r²SCAN gives Pd$_{5}$Ag in C2/m, no. 12 (-1% isotropic strain within the (001) plane) a unit-cell edge length a of 4.786 angstrom, a b-axis lattice constant of 8.257 angstrom, a cell length c of 4.876 angstrom, a crystal density of 11.72 g/cc, an avg. NN distance r$_{NN}$ of 2.742 angstrom and a shortest Pd–X distance (X in the first shell) of 2.737 angstrom.
r2SCAN+D3(BJ) predicts that Pt$_{3}$SSe$_{5}$ in P31m, no. 157 (+1% [11$\bar{2}$0] uniaxial strain) has a unit-cell edge length a of 6.409 angstrom, a cell length c of 5.181 angstrom, a crystal density of 9.062 g/cc, an avg. NN distance r$_{NN}$ of 2.467 angstrom, a shortest S–X distance (X in the first shell) of 2.414 angstrom and a longest S bond length in the first coordination shell of 2.422 angstrom.
r²SCAN gives Fe$_{7}$Pt in I4/mmm, no. 139 a unit-cell edge length a of 4.107 angstrom, a cell length c of 11.68 angstrom, a crystal density of 9.877 g/cc and an avg. NN distance r$_{NN}$ of 2.496 angstrom.
r2SCAN+D3(BJ) gives In$_{2}$Sb$_{2}$S$_{3}$Te$_{3}$ in P2/m, no. 10 a unit-cell edge length a of 6.850 angstrom, a b-axis lattice constant of 4.034 angstrom, a cell length c of 10.05 angstrom, a crystal density of 5.769 g/cc, an avg. NN distance r$_{NN}$ of 2.711 angstrom and a cell angle beta (conventional cell) of 99.36 deg.